diamond-cubic Ge (Fd-3m), interstitial H, at the measured lattice, charge 0, spin 1/2, about D3d symmetry, nucleus: Ge with 4 Ge at 2.45 Å, 6.95 Å from the atom with the most spin, mean of 6 alike by PBEsol on HSE06 geometries (remark: this charge is never the stable one; probably depends on the cell's size; the isotropic part lacks core polarization) → a<sub>iso</sub>(⁷³Ge) -6.39 MHz, b(⁷³Ge) (hyperfine tensor with A∥ = a + 2b) -0.03 MHz